Simulation summary

r2SCAN+rVV10 predicts that the reaction O-H* + Ru(EtCp)2 → O-Ru(EtCp)* + EtCpH (Ru(EtCp)2 = bis(ethylcyclopentadienyl)ruthenium) at a full inhibitor layer of butanethiol (bound by BuSH + OH* → C4H9S* + H2O; 5.5 per nm²), less one molecule per cell, on wurtzite-phase ZnO(0001) hydroxylated to a coverage of 5.6 bridge-bonded OH per nm² (surface cell area 1.44 nm²) (remark: not checked against measurements; from a constrained structure, not a true saddle; the polar slab has an unscreened field) has an apparent activation energy relative to the separated reactants of 4.00 eV, an activation energy from the adsorbed state of 4.59 eV and a transition-state destabilization by the inhibitor (positive if raised), inhibited minus uninhibited surface at their respective best sites of 3.24 eV.
transition-state theory on HSE06-D3(BJ)//r2SCAN+rVV10 predicts that the reaction HfCl4 → HfCl3* + Cl* at a full inhibitor layer of isopropanol (bound by iPrOH + OH* → C3H7O* + H2O; 5.0 per nm²) on amorphous HfO2 with 6.7 OH per nm² (1.19 nm² cell, gas at 10 Pa) (remark: not checked against measurements; from a constrained structure, not a true saddle; includes a rearrangement of the surface; one patch of a glass that a learned potential made; other bonds change too; the product can fall back, so it assumes a further step that takes 1 s; with estimated vibrations) has a base-10 logarithm of the per-site net rate in s⁻¹ at 150 °C, assuming no competing reactions of -10.4, a base-10 logarithm of the per-site net rate in s⁻¹ at 250 °C, assuming no competing reactions of -8.7 and a base-10 logarithm of the per-site net rate in s⁻¹ at 350 °C, assuming no competing reactions of -7.7.
r2SCAN+rVV10 predicts that the reaction C6H5S* + H2O → PhSH + OH* at a full inhibitor layer of benzenethiol (bound by PhSH → C6H5S* + ½ H2; 2.0 per nm²) on clean (110) surface of tungsten (surface cell area 1.48 nm²) has a Bader charge on the reacting S atom in the transition state of -0.34 e, a Bader charge on the reacting O atom in the transition state of -1.21 e and a Bader charge on the reacting H atom in the transition state of 0.37 e.
transition-state theory on r2SCAN+rVV10 gives the reaction WCl4* + H2 → WHCl3* + HCl on TiN(111), with a full layer of O in the places of the next N, and H on one O in three, carrying the product of O-H* + WCl5 → O-WCl4* + HCl (0.93 nm² cell, gas at 10 Pa) (remark: not checked against measurements; a lower path may exist; the precursor's own reaction is doubtful) a base-10 logarithm of the per-site net rate in s⁻¹ at 150 °C, assuming no competing reactions of -9.4, a base-10 logarithm of the per-site net rate in s⁻¹ at 250 °C, assuming no competing reactions of -6.8, a base-10 logarithm of the per-site net rate in s⁻¹ at 350 °C, assuming no competing reactions of -5.2 and a base-10 logarithm of the per-site net rate in s⁻¹ at 450 °C, assuming no competing reactions of -4.0.
transition-state theory on optB88-vdW//r2SCAN+rVV10 gives bis(ethylcyclopentadienyl)ruthenium adsorbed on a full inhibitor layer of (dimethylamino)dimethyl(3,3,3-trifluoropropyl)silane (bound by SiMe2(C2H4CF3)(NMe2) → SiC7H15NF3* + ½ H2; 1.9 per nm²), less one molecule per cell, on clean (0001) surface of ruthenium (1.57 nm² periodic slab, gas held at 10 Pa) (remark: not checked against measurements; with estimated vibrations) a base-10 logarithm of the equilibrium fractional coverage of the intact adsorbate at 250 °C, without reactions of 0.0.
transition-state theory on rev-vdW-DF2//r2SCAN+rVV10 gives the reaction O-H* + HfCl4 → O-HfCl3* + HCl at a full inhibitor layer of 3-hexyne (bound by hexyne + H* → C6H11*; 2.7 per nm²) on OH-terminated a-WO<sub>3</sub> (4.1 OH/nm²) as a model for tungsten native oxide (1.46 nm² periodic slab, gas held at 10 Pa) (remark: not checked against measurements; from a constrained structure, not a true saddle; one patch of a glass that a learned potential made; the products lie above the transition state; the separated products may be too high; with estimated vibrations) a base-10 logarithm of the per-site net rate in s⁻¹ at 150 °C, assuming no competing reactions of -9.5, a base-10 logarithm of the per-site net rate in s⁻¹ at 250 °C, assuming no competing reactions of -7.8 and a base-10 logarithm of the per-site net rate in s⁻¹ at 350 °C, assuming no competing reactions of -6.7.
rev-vdW-DF2//r2SCAN+rVV10 gives the reaction MoOCl3* + H2 → MoHOCl2* + HCl on disordered RuO2 layer on Ru(0001), with 3.8 OH per nm² (a model of ruthenium's native oxide), carrying the product of O-H* + MoOCl4 → O-MoOCl3* + HCl (1.57 nm² cell) (remark: not checked against measurements; its electronic state is in doubt; one patch of a glass that a learned potential made) an activation energy from the adsorbed state of 1.04 eV, an apparent activation energy relative to the separated reactants of 0.95 eV, a ΔE<sub>r</sub> for forming the adsorbed products from the non-interacting reactants of 0.84 eV, a ΔE<sub>rxn</sub> (separated reactants → separated products) of 1.04 eV and an energy required to desorb the gaseous product of 0.20 eV.
ωB97M-V//r2SCAN+rVV10 predicts that H2 adsorbed on hydroxylated monoclinic ZrO2(-111), with 4.5 bridging OH per nm², carrying the product of O-H* + Ru(cymene)(chd) → O-Ru(cymene)(chd·H)* (surface cell area 1.33 nm²) (remark: not checked against measurements) has an adsorption energy for molecular (undissociated) adsorption, negative if favorable of -0.15 eV.
transition-state theory on optB88-vdW//r2SCAN+rVV10 predicts that the reaction Ru(tmm)(CO)3 → C7H5O3Ru* + H* (by C-H scission; Ru(tmm)(CO)3 = tricarbonyl(trimethylenemethane)ruthenium) on H-terminated Co(0001) with one H atom in every fcc hollow (0.84 nm² periodic slab, gas held at 10 Pa) (remark: r2SCAN+rVV10 missed its lab check on sticking probabilities; another reaction may be faster; with estimated vibrations) has an Arrhenius activation energy at 250 °C, relative to the adsorbed state of 2.27 eV, a log10 of the forward rate constant from the adsorbed state (s⁻¹) at 250 °C of -10.7, a lg(k<sub>rev</sub>/s⁻¹), T = 250 °C of 8.8 and a decadic logarithm of the reaction probability per incident molecule at 250 °C of -22.9.
transition-state theory on r2SCAN+rVV10 gives the reaction HfCp(OMe)3 → Hf(OMe)3* + C5H5* (HfCp(OMe)3 = (cyclopentadienyl)trimethoxohafnium) at a full inhibitor layer of butanethiol (bound by BuSH → C4H9S* + ½ H2; 6.1 per nm²) on clean (111) surface of copper (1.48 nm² periodic slab, gas held at 10 Pa) (remark: not checked against measurements; a structure isn't fully relaxed; a surface atom is drawn up, over an unknown barrier; from a constrained structure, not a true saddle; its electronic state is in doubt; with estimated vibrations) a log₁₀ of the Arrhenius prefactor for the surface reaction starting from the adsorbed state, in s⁻¹, at 250 °C of 10.7 and a log10 of the forward rate constant from the adsorbed state (s⁻¹) at 250 °C of -32.6.
optB88-vdW//r2SCAN+rVV10 predicts that the reaction MoH(MeCp)(CO)(NO)* + H2 → MoH2(CO)(NO)* + MeCpH on Si(100)-(2×1), with one H on each dimer atom, carrying the product of Mo(MeCp)(CO)2(NO) → Mo(MeCp)(CO)(NO)* + CO (surface cell area 1.18 nm²) (remark: not checked against measurements; a lower path may exist) has an activation energy from the adsorbed state of 1.47 eV and an apparent activation energy relative to the separated reactants of 1.37 eV.
transition-state theory on r2SCAN+rVV10 gives the reaction Ta(NMe2)5 → Ta(NMe2)4* + NMe2* (Ta(NMe2)5 = pentakis(dimethylamido)tantalum) at a full inhibitor layer of bis(dimethylamino)dimethylsilane (bound by SiMe2(NMe2)2 → SiC4H12N* + C2H6N*; 1.3 per nm²) on bare cubic TaN(100), distorted (1.54 nm² cell, gas at 10 Pa) (remark: not checked against measurements; a product has no bond to the surface, and might desorb; from a constrained structure, not a true saddle; its electronic state is in doubt; the ideal slab's distortion is peculiar to this cell; with estimated vibrations) a lg(k<sub>rev</sub>/s⁻¹), T = 250 °C of 3.2.
transition-state theory on r2SCAN+rVV10 gives the reaction Mo(CO)6 → Mo(CO)5* + CO* at a full inhibitor layer of (dimethylamino)trimethylsilane (bound by SiMe3(NMe2) → SiC5H14N* + ½ H2; 2.0 per nm²) on clean (110) surface of molybdenum (1.54 nm² periodic slab, gas held at 10 Pa) (remark: not checked against measurements; from a constrained structure, not a true saddle; the inhibitors move aside, over an unknown barrier; the rate leaves out the wait in a deeper state, so may be far too fast; the top may be a constrained point on the way into the layer; with estimated vibrations) a lg(k<sub>rev</sub>/s⁻¹), T = 250 °C of -31.1 and a decadic logarithm of the reaction probability per incident molecule at 250 °C of -9.2.
rev-vdW-DF2//r2SCAN+rVV10 predicts that the reaction [C6H5O]* + HfCl4 → Cl* + [C6H5O]HfCl3 at a full inhibitor layer of phenol (bound by phenol → C6H5O* + H*; 1.7 per nm²) on amorphous Si3N4 with 4.3 NH2 and 4.3 NH per nm² (1.16 nm² cell) (remark: not checked against measurements; its edge-sharing tetrahedra may be unusually reactive; one patch of a glass that a learned potential made; the slab has a lower form) has an apparent activation energy relative to the separated reactants of 0.24 eV, an activation energy from the adsorbed state of 1.94 eV, a ΔE<sub>r</sub> for forming the adsorbed products from the non-interacting reactants of -0.57 eV and a ΔE<sub>rxn</sub> (separated reactants → separated products) of 0.33 eV.
optB88-vdW//r2SCAN+rVV10 predicts that H2O adsorbed on a full inhibitor layer of ethanol (bound by EtOH → C2H5O* + ½ H2; 4.2 per nm²) on bare Pt(111) (1.67 nm² cell) (remark: r2SCAN+rVV10 missed its lab check on layers' densities and losses) has an adsorption energy for molecular (undissociated) adsorption, negative if favorable of -0.67 eV.
transition-state theory on HSE06-D3(BJ)//r2SCAN+rVV10 gives the reaction MoOCl3* + H2 → MoHOCl2* + HCl on amorphous MoO3 with 4.1 OH per nm² (a model of molybdenum's native oxide), carrying the product of MoOCl4 → MoOCl3* + Cl* (1.46 nm² cell, gas at 10 Pa) (remark: not checked against measurements; a higher saddle may lie on the way; a lower path may exist; one patch of a glass that a learned potential made; the precursor's own reaction is doubtful) a base-10 logarithm of the per-site net rate in s⁻¹ at 150 °C, assuming no competing reactions of -13.5, a base-10 logarithm of the per-site net rate in s⁻¹ at 250 °C, assuming no competing reactions of -10.5, a base-10 logarithm of the per-site net rate in s⁻¹ at 350 °C, assuming no competing reactions of -8.4 and a base-10 logarithm of the per-site net rate in s⁻¹ at 450 °C, assuming no competing reactions of -6.9.
r2SCAN+rVV10 gives (cyclopentadienyl)tris(dimethylamido)hafnium adsorbed on a full inhibitor layer of CF3COOH (bound by CF3COOH + OH* → C2O2F3* + H2O; 3.4 per nm²), less one molecule per cell, on OH-terminated amorphous SiO<sub>2</sub> (4.1 OH nm⁻²) (surface cell area 1.45 nm²) (remark: one patch of a glass that a learned potential made; the slab has a lower form) a shortest distance from the molecule's H to an inhibitor's F of 2.41 Å, an elevation of the precursor's Hf above the highest non-hydrogen atom of the undisturbed layer of -0.1 Å and a net Bader charge on the adsorbed molecule of 0.06 e.
rev-vdW-DF2//r2SCAN+rVV10 gives the reaction [C6H6N]H* + Ru(EtCp)2 → [C6H6N]Ru(EtCp)* + EtCpH (Ru(EtCp)2 = bis(ethylcyclopentadienyl)ruthenium) at a full inhibitor layer of aniline (bound by aniline → aniline*; 0.9 per nm²) on amorphous Al2O3 with 7.2 F per nm² (1.11 nm² cell) (remark: not checked against measurements; an unconfirmed saddle; one patch of a glass that a learned potential made; the slab has a lower form) an apparent activation energy relative to the separated reactants of 1.11 eV and an activation energy from the adsorbed state of 1.89 eV.
optB88-vdW//r2SCAN+rVV10 predicts that the reaction HfCl4 → HfCl3* + Cl* at a full inhibitor layer of aniline (bound by aniline → aniline*; 1.3 per nm²), less one molecule per cell, on clean (111) surface of iridium (surface cell area 1.59 nm²) (remark: not checked against measurements) has an apparent activation energy relative to the separated reactants of -1.52 eV, an activation energy from the adsorbed state of 0.51 eV, a transition-state destabilization by the inhibitor (positive if raised), inhibited minus uninhibited surface at their respective best sites of -0.22 eV and a ΔE<sub>r</sub> for forming the adsorbed products from the non-interacting reactants of -1.71 eV.
transition-state theory on rev-vdW-DF2//r2SCAN+rVV10 predicts that the reaction Si-H* + Ru(EtCp)2 → Si-Ru(EtCp)* + EtCpH (Ru(EtCp)2 = bis(ethylcyclopentadienyl)ruthenium) on Si<sub>0.5</sub>Ge<sub>0.5</sub>(100)-2×1 surface with one hydrogen atom bonded to each end of every dimer (1.22 nm² periodic slab, gas held at 10 Pa) (remark: this method missed its lab check on sticking probabilities; a lower path may exist; one random arrangement of the alloy; with estimated vibrations) has a log10 of the forward rate constant from the adsorbed state (s⁻¹) at 250 °C of -2.2.
transition-state theory on r2SCAN+rVV10 gives the reaction SiMe3(NMe2) → C5H14NSi* + H* (by C-H scission, on the surface's metal atoms; SiMe3(NMe2) = (dimethylamino)trimethylsilane) on bare β-Mo2N(001) (1.44 nm² periodic slab, gas held at 10 Pa) (remark: this method missed its lab check on sticking probabilities; r2SCAN+rVV10's magnetism here may be an artefact; the slab has a lower form) an Arrhenius activation energy at 250 °C, relative to the adsorbed state of 0.46 eV, a log₁₀ of the Arrhenius prefactor for the surface reaction starting from the adsorbed state, in s⁻¹, at 250 °C of 12.3, a log10 of the forward rate constant from the adsorbed state (s⁻¹) at 250 °C of 7.9, a lg(k<sub>rev</sub>/s⁻¹), T = 250 °C of 2.7 and a decadic logarithm of the reaction probability per incident molecule at 250 °C of 0.0.
transition-state theory on HSE06-D3(BJ)//r2SCAN+rVV10 predicts that the reaction MoOCl3* + H2 → MoHOCl2* + HCl on Cu<sub>2</sub>O(100) (5.6 bridging OH/nm², a model of copper's native oxide) after O-H* + MoOCl<sub>4</sub> → O-MoOCl<sub>3</sub>* + HCl, with its product in place (1.43 nm² periodic slab, gas held at 10 Pa) (remark: not checked against measurements; its electronic state is in doubt; the precursor's own reaction is doubtful) has a base-10 logarithm of the per-site net rate in s⁻¹ at 150 °C, assuming no competing reactions of -8.8, a base-10 logarithm of the per-site net rate in s⁻¹ at 250 °C, assuming no competing reactions of -6.3, a base-10 logarithm of the per-site net rate in s⁻¹ at 350 °C, assuming no competing reactions of -4.7 and a base-10 logarithm of the per-site net rate in s⁻¹ at 450 °C, assuming no competing reactions of -3.7.
transition-state theory on HSE06-D3(BJ)//r2SCAN+rVV10 gives the reaction Ge-H* + HfCl4 → Ge-HfCl3* + HCl on H-capped germanium (100)-(2×1) surface, one H on each atom of the dimers (1.28 nm² periodic slab, gas held at 10 Pa) (remark: r2SCAN+rVV10 missed its lab check on sticking probabilities; with estimated vibrations) a base-10 logarithm of the per-site net rate in s⁻¹ at 150 °C, assuming no competing reactions of -8.1, a base-10 logarithm of the per-site net rate in s⁻¹ at 250 °C, assuming no competing reactions of -6.4, a base-10 logarithm of the per-site net rate in s⁻¹ at 350 °C, assuming no competing reactions of -5.3 and a base-10 logarithm of the per-site net rate in s⁻¹ at 450 °C, assuming no competing reactions of -4.4.
transition-state theory on HSE06-D3(BJ)//r2SCAN+rVV10 gives the reaction MoOCl4 → MoOCl3* + Cl* on OH-terminated amorphous InGaZnO<sub>4</sub> (6.9 OH nm⁻²) (1.16 nm² periodic slab, gas held at 10 Pa) (remark: r2SCAN+rVV10 missed its lab check on sticking probabilities; a higher saddle may lie on the way; includes a rearrangement of the surface; one patch of a glass that a learned potential made; other bonds change too; the adsorbed molecule has a nearly broken bond; the product can fall back, so it assumes a further step that takes 1 s; the product may have a lower form; the slab has a lower form) a base-10 logarithm of the per-site net rate in s⁻¹ at 150 °C, assuming no competing reactions of -3.2, a base-10 logarithm of the per-site net rate in s⁻¹ at 250 °C, assuming no competing reactions of -2.7, a base-10 logarithm of the per-site net rate in s⁻¹ at 350 °C, assuming no competing reactions of -2.3 and a base-10 logarithm of the per-site net rate in s⁻¹ at 450 °C, assuming no competing reactions of -2.0.